Task: estimate the r2SCAN ΔSCF result for a Ga atom (neighbours O at 1.81, 1.82 and 1.93 Å; H at 1.65 Å; nearest metal Zn at 3.00 Å; 1.65 Å from the defect) at an O vacancy holding two H (charge +2; as one H on metal and a hydroxyl; the missing O was bonded to 1 Ga and 2 Zn; nearest metals Ga at 1.7 Å, Zn at 2.1 Å, Zn at 2.1 Å, Zn at 2.9 Å and Zn at 3.8 Å) in amorphous Ga-Zn-O with Ga:Zn = 1:1 (remark: not checked against measurements; a learned potential made the glass; without the cell's charged background, about 0.2 eV higher per unit of positive charge).
Answer: XPS chemical shift ΔE_b of the Ga 2p level relative to its mean in the defect-free film 0.59 eV

Q: What does PBEsol ΔSCF on HSE06 geometries give for a Ga atom (bonded to 4 O at 1.81 to 1.95 Å; 2.4 Å from the defect's centre; 4.0 Å into the β-Ga2O3 from the interface) at interstitial H (charge +1; 4.0 Å into the β-Ga2O3 from the interface) in a stack of amorphous Al2O3 on β-Ga2O3(-201) (remark: atoms' shifts narrowly missed their lab check; one small model of the interface; the glass has partly ordered)?
A: The Ga 2p core-level shift relative to the same atom in the defect-free structure is 0.66 eV, the Ga 2p initial-state shift referenced to the same atom without the defect is 0.66 eV and the final-state (screening) contribution to the Ga 2p binding energy shift relative to the same atom in the defect-free structure is 0.00 eV.

Q: What does r2SCAN ΔSCF give for a Ga atom (neighbours O at 1.91, 1.93, 2.05, 2.10 and 2.12 Å; H at 1.76 Å; nearest metal Ga at 2.99 Å; 1.76 Å from the defect) at an O vacancy with one H 3.6 Å away (charge -1; as H on metal; the missing O was bonded to 2 In and 1 Ga; the metals nearest to the vacant site are Zn at 1.5 Å, In at 1.9 Å, Zn at 2.1 Å, Zn at 2.6 Å and Ga at 3.0 Å) in amorphous InGaZnO4 (cooled at 270 K/ps) (remark: not checked against measurements; a learned potential made the glass; metals trap two of the electrons, and in HSE06 such forms are almost never as stable as charge +1; includes a lasting rearrangement of the glass; without the cell's charged background, about 0.2 eV higher per unit of positive charge)?
A: The XPS chemical shift ΔE_b of the Ga 2p level relative to its mean in the defect-free film is 0.01 eV.

Task: estimate the HSE06 ΔSCF result for a Ga atom (bonded to 1 F at 1.77 Å and 3 N at 1.93 to 1.96 Å; bonded to the added F; 0.8 Å into the GaN from the interface at the Ga face (0001) of GaN) at an O vacancy with added 2 F (charge 0; 0.9 Å into the amorphous SiO2 from the interface at the Ga face (0001) of GaN) in a stack of SiO2/GaN structure with polar interfaces (remark: atoms' shifts narrowly missed their lab check; one small model of the interface).
Answer: Ga 2p core-level shift relative to the mean binding energy inside defect-free GaN 0.00 eV

Task: estimate the HSE06 ΔSCF on r2SCAN geometries result for a Ga atom (with a share of the trapped electrons; neighbours O at 1.84, 1.86 and 1.94 Å; nearest metal In at 2.76 Å; 1.69 Å from the defect) at an O vacancy (charge 0; the missing O was bonded to 2 In, 1 Ga and 1 Zn; nearest metals In at 1.4 Å, Ga at 1.7 Å, In at 2.5 Å, Zn at 2.6 Å and In at 3.5 Å) in amorphous In-Ga-Zn oxide (In:Ga:Zn = 10:1:1) (remark: not checked against measurements; a learned potential made the glass).
Answer: XPS chemical shift ΔE_b of the Ga 2p level relative to its mean in the defect-free film -0.64 eV

Task: estimate the r2SCAN ΔSCF result for Ta at the Ga position (Ta_{Ga}) in CuAu-I ordered InGaAs2 (In and Ga in alternate (001) planes (the real alloy is mostly random), charge +2, atom: Ga with 4 As at 2.46 to 2.56 Å, 4.2 Å from the defect) (remark: such values missed their lab check, which had only other elements; one k-point can split like atoms by about 0.3 eV).
Answer: Ga 2p core-level shift (CLS) referenced to the ideal bulk crystal 0.46 eV, initial-state contribution to the Ga 2p core-level shift relative to the perfect crystal 0.48 eV and final-state contribution to the Ga 2p core-level shift relative to the perfect crystal -0.02 eV

Q: What does PBEsol ΔSCF on HSE06 geometries give for a Ga atom (bonded to 3 N at 1.99 to 2.00 Å; 0.0 Å from the defect's centre; 0.7 Å into the GaN from the interface at the Ga face (0001) of GaN) at a Ga dangling bond (backed by three N) (charge 0; spin moment 1 μB; 0.7 Å into the GaN from the interface at the Ga face (0001) of GaN) in a stack of HfO2 on GaN(0001) (remark: atoms' shifts narrowly missed their lab check; one small model of the interface; the mean of any spin-split line)?
A: The Ga 2p core-level shift relative to the mean binding energy inside defect-free GaN is -0.20 eV.

Q: What does r2SCAN ΔSCF give for a Ga atom (neighbours O at 1.85, 1.87 and 1.91 Å; H at 1.54 Å; nearest metal Ga at 3.02 Å; 1.54 Å from the defect) at interstitial H (charge -1; as H on metal; nearest metals Ga at 1.5 Å, Ga at 2.2 Å, Ga at 2.7 Å, Ga at 2.8 Å and Ga at 2.9 Å) in Ga2O3 (amorphous) (remark: not checked against measurements; a learned potential made the glass; usually not the lowest form at this charge; without the cell's charged background, about 0.2 eV higher per unit of positive charge)?
A: The XPS chemical shift ΔE_b of the Ga 2p level relative to its mean in the defect-free film is -0.29 eV.

Q: What does r2SCAN ΔSCF on HSE06 geometries give for a Ga atom (bonded to 4 O at 1.81 to 1.89 Å; 2.4 Å from the defect's centre; 0.4 Å into the amorphous InGa3Zn2O8 from the interface) at an O vacancy (charge +2; 0.2 Å into the amorphous InGa3Zn2O8 from the interface) in a stack of amorphous InGa3Zn2O8 capped with amorphous Al2O3 (remark: atoms' shifts narrowly missed their lab check; one small model of the interface; includes a wider rearrangement of the stack)?
A: The Ga 2p core-level shift relative to the same atom in the defect-free structure is 0.46 eV.

Q: What does LAK ΔSCF on r2SCAN geometries give for a Ga atom (neighbours O at 1.80, 1.81 and 1.82 Å; H at 1.66 Å; nearest metal Ga at 3.06 Å; 1.66 Å from the defect) at an O vacancy holding one H (charge +1; as H on metal; the missing O was bonded to 3 Ga and 1 Zn; nearest metals Ga at 1.7 Å, Ga at 2.1 Å, Ga at 2.3 Å, Zn at 2.8 Å and Ga at 3.5 Å) in amorphous Ga-Zn-O with Ga:Zn = 5:1 (remark: not checked against measurements; a learned potential made the glass; without the cell's charged background, about 0.2 eV higher per unit of positive charge)?
A: The XPS chemical shift ΔE_b of the Ga 2p level relative to its mean in the defect-free film is 0.23 eV.

Q: What does r2SCAN ΔSCF give for a Ga atom (neighbours O at 1.84, 1.85 and 1.85 Å; H at 1.54 Å; nearest metal Zn at 2.90 Å; 1.54 Å from the defect) at an O vacancy with one H 2.0 Å away (charge -1; as H on metal; the missing O was bonded to 1 In and 2 Ga; the metals nearest to the vacant site are Ga at 1.5 Å, In at 1.6 Å, Ga at 2.3 Å, Ga at 3.3 Å and Zn at 3.6 Å) in amorphous InGaZnO_x (In/Ga/Zn molar ratio 1/4/1) (remark: not checked against measurements; a learned potential made the glass; metals trap two of the electrons, and in HSE06 such forms are almost never as stable as charge +1; without the cell's charged background, about 0.2 eV higher per unit of positive charge)?
A: The XPS chemical shift ΔE_b of the Ga 2p level relative to its mean in the defect-free film is -0.35 eV.

Q: What does r2SCAN ΔSCF on HSE06 geometries give for a Ga atom (bonded to 1 H at 1.83 Å and 4 N at 1.97 to 2.03 Å; bonded to the added H; 6.1 Å into the GaN from the interface at the Ga face (0001) of GaN) at interstitial H (charge -1; 5.5 Å into the GaN from the interface at the Ga face (0001) of GaN) in a stack of pseudomorphic Al0.25Ga0.75N/GaN(0001) (remark: atoms' shifts narrowly missed their lab check; one small model of the interface; the alloy is an ordered stand-in)?
A: The Ga 2p core-level shift relative to the same atom in the defect-free structure is -0.70 eV.

Q: What does r2SCAN ΔSCF give for a Ga atom (with a share of the trapped electrons; neighbours O at 1.94, 1.97 and 2.06 Å; nearest metal Zn at 2.44 Å; 3.0 Å from the defect) at interstitial H (charge -1; as a hydroxyl; nearest metals Ga at 2.4 Å, Zn at 2.7 Å, Ga at 2.7 Å, Ga at 3.0 Å and Zn at 3.1 Å) in amorphous Ga-Zn-O with Ga:Zn = 2:1 (remark: not checked against measurements; a learned potential made the glass; metals trap two of the electrons; without the cell's charged background, about 0.2 eV higher per unit of positive charge)?
A: The XPS chemical shift ΔE_b of the Ga 2p level relative to its mean in the defect-free film is -0.47 eV.

Task: estimate the HSE06 ΔSCF on r2SCAN geometries result for a Ga atom (with a share of the trapped electrons; neighbours O at 1.85, 1.88 and 1.95 Å; nearest metal In at 2.96 Å; 3.04 Å from the defect) at interstitial H (charge -1; as a hydroxyl; nearest metals Ga at 2.3 Å, In at 2.6 Å, In at 2.8 Å, Ga at 3.0 Å and In at 3.3 Å) in amorphous In-Ga-O with In:Ga = 3:1 (remark: not checked against measurements; a learned potential made the glass; the structure isn't a minimum in HSE06; it may ionize in a larger cell; metals trap two of the electrons, and in HSE06 such forms are almost never as stable as charge +1; includes a lasting rearrangement of the glass; without the cell's charged background, about 0.2 eV higher per unit of positive charge).
Answer: XPS chemical shift ΔE_b of the Ga 2p level relative to its mean in the defect-free film -0.99 eV

Q: What does r2SCAN ΔSCF give for the nearest metal to an H on metal at an O vacancy holding two H (charge 0) in amorphous InGaZnO_x (In/Ga/Zn molar ratio 1/3/6) (remark: not checked against measurements; a learned potential made the glass; some sites include a lasting rearrangement of the glass)?
A: The site-averaged Ga 2p CLS (7 Ga sites, site BE minus mean Ga BE in the defect-free film) is 0.15 eV, the lower end of the range of Ga 2p binding-energy shifts ΔE_b at 7 Ga sites (zero at the Ga mean of the film without defects) is -0.25 eV, the Ga 2p BE shift vs. the defect-free film's Ga mean (highest of 7 sites occupied by Ga) is 0.51 eV and the Ga 2p XPS BE shift variability between sites where the probed atom is Ga (1 SD, n = 7) is 0.26 eV.

Q: What does HSE06 ΔSCF on r2SCAN geometries give for a Ga atom (neighbours O at 1.81, 1.82 and 1.90 Å; H at 1.62 Å; nearest metal Ga at 3.15 Å; 1.62 Å from the defect) at an O vacancy holding one H (charge +1; as H on metal; the missing O was bonded to 2 In and 1 Ga; nearest metals Ga at 1.7 Å, In at 2.1 Å, In at 2.3 Å, Ga at 3.4 Å and Ga at 3.5 Å) in amorphous In-Ga-O with In:Ga = 1:2 (remark: not checked against measurements; a learned potential made the glass; without the cell's charged background, about 0.2 eV higher per unit of positive charge)?
A: The XPS chemical shift ΔE_b of the Ga 2p level relative to its mean in the defect-free film is 0.29 eV.

Q: What does LAK ΔSCF on r2SCAN geometries give for a Ga atom (with a share of the trapped electrons; neighbours O at 1.82, 1.87 and 1.99 Å; nearest metal In at 2.71 Å; 1.54 Å from the defect) at an O vacancy (charge 0; the missing O was bonded to 2 In and 1 Ga; nearest metals Ga at 1.5 Å, In at 1.7 Å, In at 2.5 Å, Ga at 2.8 Å and Zn at 3.1 Å) in amorphous In-Ga-Zn oxide (In:Ga:Zn = 2:3:1) (remark: not checked against measurements; a learned potential made the glass)?
A: The XPS chemical shift ΔE_b of the Ga 2p level relative to its mean in the defect-free film is -0.21 eV.

Q: What does LAK ΔSCF on r2SCAN geometries give for a Ga atom (neighbours O at 1.82, 1.88 and 1.94 Å; H at 1.60 Å; nearest metal Zn at 3.15 Å; 1.6 Å from the defect) at an O vacancy holding one H (charge +1; as H on metal; the missing O was bonded to 1 In, 1 Ga and 1 Zn; nearest metals Ga at 1.8 Å, Zn at 2.3 Å, In at 2.6 Å, Ga at 3.2 Å and Zn at 3.3 Å) in amorphous InGaZnO_x (In/Ga/Zn molar ratio 1/2/1) (remark: not checked against measurements; a learned potential made the glass; without the cell's charged background, about 0.2 eV higher per unit of positive charge)?
A: The XPS chemical shift ΔE_b of the Ga 2p level relative to its mean in the defect-free film is 0.22 eV.

Q: What does LAK ΔSCF on r2SCAN geometries give for a Ga atom (with a share of the trapped electrons; neighbours O at 1.86, 1.87 and 1.99 Å; nearest metal In at 2.64 Å; 4.09 Å from the defect) at interstitial H (charge -1; as a hydroxyl; nearest metals In at 2.5 Å, Ga at 2.6 Å, In at 2.6 Å, In at 2.7 Å and In at 3.3 Å) in amorphous In-Ga oxide (In:Ga = 2:1) (remark: not checked against measurements; a learned potential made the glass; metals trap two of the electrons, and in HSE06 such forms are almost never as stable as charge +1; without the cell's charged background, about 0.2 eV higher per unit of positive charge)?
A: The XPS chemical shift ΔE_b of the Ga 2p level relative to its mean in the defect-free film is -0.93 eV.

Task: estimate the r2SCAN ΔSCF result for a Ga atom (with a share of the trapped electrons; neighbours O at 1.91, 1.93 and 2.00 Å; nearest metal Zn at 2.60 Å; 1.48 Å from the defect) at an O vacancy (charge 0; the missing O was bonded to 1 Ga and 2 Zn; nearest metals Ga at 1.5 Å, Zn at 1.5 Å, Zn at 2.2 Å, Zn at 3.2 Å and Zn at 3.6 Å) in amorphous Ga-Zn oxide (Ga:Zn = 1:5) (remark: not checked against measurements; a learned potential made the glass).
Answer: XPS chemical shift ΔE_b of the Ga 2p level relative to its mean in the defect-free film -0.43 eV

Task: estimate the PBEsol ΔSCF on r2SCAN geometries result for a pair made of a H interstitial defect and Li at the Ga position (H_{i}–Li_{Ga}) in GaN (gallium nitride) (charge -1, atom: Ga with 4 N at 1.91 to 1.97 Å and 1 Li at 2.66 Å, 2.7 Å from the defect) (remark: such values missed their lab check, which had only other elements).
Answer: Ga 2p core-level shift (CLS) referenced to the ideal bulk crystal -0.54 eV

Task: estimate the PBEsol ΔSCF on HSE06 geometries result for a Ga atom (bonded to 3 O at 1.83 to 1.94 Å and 1 In at 2.64 Å; 2.3 Å from the defect's centre; 6.8 Å into the amorphous InGaZnO4 from the other interface) at an O vacancy with added 2 H (charge +2; 5.1 Å into the amorphous InGaZnO4 from the interface) in a stack of amorphous InGaZnO4 capped with amorphous HfO2 (remark: atoms' shifts narrowly missed their lab check; one small model of the interface; includes a wider rearrangement of the stack; the passivant doesn't stay bonded at the defect).
Answer: Ga 2p core-level shift relative to the same atom in the defect-free structure 0.27 eV, Ga 2p initial-state shift referenced to the same atom without the defect 0.87 eV and final-state (screening) contribution to the Ga 2p binding energy shift relative to the same atom in the defect-free structure -0.60 eV

Q: What does r2SCAN ΔSCF give for a pair made of Ga at the Hf position and Al at the Zr position (Ga_{Hf}–Al_{Zr}) in HfZrO4 (hafnium zirconium oxide) (space group Pc) (polar orthorhombic phase, Hf and Zr in alternate (001) planes, charge -2, atom: Ga with 5 O at 1.90 to 2.13 Å, part of the defect) (remark: such values missed their lab check, which had only other elements)?
A: The Ga 2p BE shift referenced to the gallium-on-hafnium defect with charge -1 is -0.08 eV, the Ga 2p BE shift due to initial-state effects, relative to the Ga-on-Hf defect at q = -1 is -0.09 eV and the final-state component of the Ga 2p CLS (vs. Ga_Hf with q = -1) is 0.01 eV.

Q: What does r2SCAN ΔSCF give for a pair made of N at the O position and Ga at the Zr position (N_{O}–Ga_{Zr}) in monoclinic ZrO2 (space group P2_1/c) (charge +2, on the O site with 3 Zr at 2.05 to 2.16 Å, atom: Ga with 4 O at 1.89 to 1.99 Å and 1 N at 1.91 Å, part of the defect) (remark: such values missed their lab check, which had only other elements)?
A: The Ga 2p BE shift referenced to the gallium-on-zirconium defect with charge -1 is 0.47 eV, the Ga 2p BE shift due to initial-state effects, relative to the Ga-on-Zr defect at q = -1 is 0.60 eV and the final-state component of the Ga 2p CLS (vs. Ga_Zr with q = -1) is -0.13 eV.